Simulation summary

Sm2ZnBi4 (space group P-4m2, tetragonal) / r²SCAN+rVV10 / volume 29 Å³ per atom
K2CdAu2(CN)6 (space group C2/m, monoclinic) / r2SCAN meta-GGA / volume 20 Å³ per atom
LuAg4 (space group I4/m, tetragonal) / GGA-PBE / density 10.48 g/cm³ / energy above competing phases -17 meV/atom / cohesive energy 3.07 eV/atom / states at Fermi level 0.34 per eV per atom
CsInSe2 (space group C2/c, monoclinic) / GGA-PBE / formation energy -0.9 eV per atom
K2BaI4 (space group Pbam, orthorhombic) / r²SCAN+rVV10 / formation energy -1.8 eV per atom
Mn2SnO6 (space group P4_2/mnm, tetragonal) / r²SCAN+rVV10 / density 5.95 g/cm³ / cohesive energy 5.04 eV/atom
Eu2AlF7 (space group P2_1/c, monoclinic) / GGA-PBE / largest atomic moment 6.68 μB / magnetisation 1.01 T / lead of parallel spins over the best other order 0.0 meV per magnetic atom
Y2RhAgBi2 (space group I-42d, tetragonal) / r²SCAN+rVV10 / net magnetic moment 0.0 μB per atom